formula & theory & interface energy per unit area [J/m2] \\
\hline
In2AsP(001)–Nb interface & r²SCAN & -0.765 \\
SiGe(110)–YSi interface & r²SCAN & 0.707 \\
ZnS(110)–Ho interface & r²SCAN & -4.70 \\
InAs(001)–Rh interface & r²SCAN & 0.276 \\
GaSb(001)–Rh2Si interface & r²SCAN & 0.779 \\
InAs(110)–Ti interface & r²SCAN & -1.23 \\
GaP(001)–Dy interface & r²SCAN & -3.96 \\
CaSi on InAs(110) & r²SCAN & -0.836 \\
WC on GaAs(110) & r²SCAN & 2.65 \\
Mo3Ge on Si(001) & r²SCAN & 1.39 \\
ZnTe(110)–HfB2 interface & r²SCAN & 1.97 \\
BeTe(001)–Cr3Si interface & r²SCAN & 2.49 \\